First-principles data

According to MACE-MPA-0 (machine-learned potential), Al$_4$WTi (space group No. 38) (+2% uniaxial strain along [001], other dimensions held) has an energy difference ΔE with respect to the unstrained lattice of 3.996 meV atom⁻¹ and a uniaxial stress (+ tensile, − compressive) of 4.123 GPa.
At the DFT (PBE) level, Ca2Sn (space group Pnma) (+0.75% shear strain between [010] and [100]) shows an energy difference ΔE with respect to the unstrained lattice of 0.151 meV atom⁻¹ and a shear stress of 0.200 GPa.